Computed values

Compound, Space group, Functional, E_form [eV per atom]
In2SeCl4, I4/mmm, LDA, -0.7